First-principles data

Task: estimate the B2GP-PLYP-D3(BJ)//ωB97X-D3(BJ) result for the dissociation of gaseous Sr(O2CH)2 into Sr(O2CH) and O2CH (remark: not checked against measurements).
Answer: bond dissociation energy at 0 K 5.78 eV

Task: estimate the ωB97M-V//ωB97X-D3(BJ) result for the dissociation of gaseous B(NH2)3 into B(NH2)2 and NH2 (remark: not checked against measurements).
Answer: bond dissociation energy at 0 K 5.42 eV